Q: What does r2SCAN give for a (11-20)-oriented MnSe surface (P6_3/mmc, No. 194) (3.8 Å film) (remark: not the ground state; doubtful: it includes the strain energy of another functional's geometry)?
A: The surface energy per unit area is 0.19 J/m2.

Task: estimate the r2SCAN result for a (010)-oriented Sc3Rh surface (Pnma, No. 62) (12.6 Å film).
Answer: surface energy per unit area 1.35 J/m2

Q: What does r2SCAN+rVV10 give for a (10-10)-oriented MnPtF6 surface (R-3, No. 148) (4.5 Å film) (remark: not the ground state; doubtful: it includes the strain energy of another functional's geometry)?
A: The surface energy per unit area is 0.48 J/m2.

Q: What does PET-OMat-S (machine-learned potential) give for the (110) surface of RuIr3 (P4/mmm) (7.6 Å film)?
A: The surface energy per unit area is 3.01 J/m2.

Task: estimate the r2SCAN result for a (10-11)-oriented SrMn2F6 surface (P-31m, No. 162) (10.5 Å film).
Answer: surface energy per unit area 0.48 J/m2

Task: estimate the PBEsol result for a (110)-oriented Cu5Al4 surface (I4/mmm, No. 139) (5.6 Å film).
Answer: surface energy per unit area 1.49 J/m2

Q: What does HSE06 give for a (11-20)-oriented CaScCu2Ge2 surface (P-3m1, No. 164) (4.2 Å film) (remark: doubtful: it includes the strain energy of another functional's geometry)?
A: The surface energy per unit area is 1.26 J/m2.

Task: estimate the r2SCAN result for a (11-20)-oriented AlB2-type HfB2 surface (10.9 Å film).
Answer: surface energy per unit area 3.81 J/m2

Q: What does SevenNet-0 (machine-learned potential) give for the (11-20) surface of TaTi2C3 (P-3m1) (9.2 Å film)?
A: The surface energy per unit area is 3.17 J/m2.

Q: What does vdW-DF3-opt1 give for the (11-20) surface of La2ZnPtO6 (R-3) (11.4 Å film) (remark: doubtful: it includes the strain energy of another functional's geometry)?
A: The surface energy per unit area is 1.41 J/m2.

Task: estimate the r2SCAN+rVV10+SOC result for the (110) surface of Cs2Zn2STe2 (C2/m) (8.2 Å film) (remark: doubtful: it includes the strain energy of another functional's geometry).
Answer: surface energy per unit area 0.30 J/m2

Q: What does r2SCAN give for a (001)-oriented Pt6Ni5Zn surface (Immm, No. 71) (17.2 Å film) (remark: doubtful)?
A: The surface energy per unit area is 2.29 J/m2.